DFT results

1. YCuSb2 (P4/nmm), (102) slab: DFT-r2SCAN work function 4.14 eV